Computed values

Calculations on In replacing Ti in orthorhombic RuTiO4 (Cmmm, #65) (1/4 substitution) with DFT-PBE (remark: doubtful) yield a substitutional energy of 4.98 eV. With DFT-PBE, we obtain for Ti replacing Ta (next to 6 C) in trigonal MoTaCN (P3m1, #156) (1/8 substitution) a substitutional energy of -0.42 eV. Calculations on Ge replacing As in tetragonal Al2SbAs (P-4m2, #115) (1/8 substitution) with DFT-PBE yield a substitutional energy of 1.39 eV. With SevenNet-0 (machine-learned potential), we obtain for I replacing Se in antifluorite Li2Se (1/16 substitution) a substitutional energy of 0.56 eV. Calculations on In replacing Pt (next to 6 Se) in trigonal Pt3S2Se4 (P-3m1, #164) (1/12 substitution) with PET-MAD-S 1.6 (machine-learned potential) (remark: doubtful: it includes the strain energy of another functional's geometry) yield a substitutional energy of 0.03 eV. With PBE+D3(BJ), we obtain for Te replacing S (site 2 of 2) in monoclinic MoSeS (C2/m, #12) (1/8 substitution) a substitutional energy of 1.28 eV. Calculations on Ga substituting for Si (next to 1 Ge, 4 Si, 3 V and 2 W) in VW3Ge2Si6 (C2/m) (1 in 18) with DFT-PBE (remark: doubtful: it includes the strain energy of another functional's geometry) yield a substitutional energy of 0.51 eV. With rev-vdW-DF2, we obtain for Sb replacing Te (site 1 of 8) in monoclinic Mo3WTe8 (Pm, #6) (1/16 substitution) a substitutional energy of 0.70 eV. Calculations on W replacing Nb (next to 3 C and 3 N) in hexagonal Nb3CN2 (P-6m2, #187) (1/12 substitution) with DFT-PBE (remark: doubtful: it includes the strain energy of another functional's geometry) yield a substitutional energy of 0.54 eV. Calculations on Sb replacing Si (next to 1 Co and 3 Ni) in trigonal NiCo2Si6 (P-3m1, #164) (1/24 substitution) with DFT (LDA) (remark: doubtful: it includes the strain energy of another functional's geometry) yield a substitutional energy of 2.08 eV. With PBE+D4, we obtain for Te replacing S in trigonal GaIn3Se3S (P3m1, #156) (1/4 substitution) (remark: doubtful: it includes the strain energy of another functional's geometry) a substitutional energy of 0.85 eV. Calculations on Al replacing Cd in rhombohedral CdSiCTe (R3m, #160) (1/7 substitution) with DFT-PBEsol yield a substitutional energy of -1.93 eV. With DFT-PBE, we obtain for Ca replacing K (next to 6 Cl) in rhombohedral K4Cl3Br (R-3m, #166) (in-plane biaxial strain of +1%, (0001) orientation (pseudocubic {111}), 1-in-16 substitution) (remark: doubtful: it includes the strain energy of another functional's geometry) a substitutional energy of 1.18 eV. With DFT-r2SCAN, we obtain for a substitutional Co atom in fcc Ru (1/27 substitution) a substitutional energy of 0.58 eV. With DFT-PBEsol, we obtain for Hf substituting for V in YVO4 (I41/amd) (1 in 6) a substitutional energy of 1.63 eV. With DFT-PBEsol, we obtain for Nb replacing Zr in orthorhombic TiZrSi4 (F222, #22) (1/6 substitution) a substitutional energy of -0.21 eV. With DFT-PBE, we obtain for Ru replacing Fe (site 1 of 2) in orthorhombic FeNi (Cmmm, #65) (1/18 substitution) a substitutional energy of 0.46 eV. With DFT-PBEsol, we obtain for vanadium replacing Nb in tetragonal Ru2MoNb (P4/mmm, #123) (1/8 substitution) a substitutional energy of 0.02 eV. Calculations on O substituting for F in CaF2 (Fm-3m) (1 in 16) with DFT-PBEsol (remark: doubtful: the cells may differ in a second way, such as a distortion that only some of them made, so their differences needn't come from the stated change) yield a substitutional energy of 4.68 eV. Calculations on Pb substituting for Al (next to 4 Ag and 8 Al) in AgAl3 (Cmmm) (1 in 24) with BLYP (remark: doubtful: it includes the strain energy of another functional's geometry) yield a substitutional energy of 1.35 eV. With DFT-r2SCAN, we obtain for W replacing Nb in rhombohedral NbTaCN (R3m, #160) (1/7 substitution) (remark: doubtful: it includes the strain energy of another functional's geometry) a substitutional energy of 1.88 eV. With DFT-PBE, we obtain for Ge replacing Si in cubic CoVSi (F-43m, #216) (1/8 substitution) a substitutional energy of 0.49 eV. With DFT-PBEsol, we obtain for C substituting for N in Li3BN2 (I41/amd) (1 in 8) a substitutional energy of 4.19 eV. With DFT-PBEsol, we obtain for Sb replacing Si (6-fold site) in rhombohedral SnGe3Si2N8 (R3m, #160) (1/4 substitution) a substitutional energy of 4.87 eV.